Computed values

Ti8CuNi2Pt [I4/mmm] / DFT (r2SCAN) / bulk elastic modulus: 152 GPa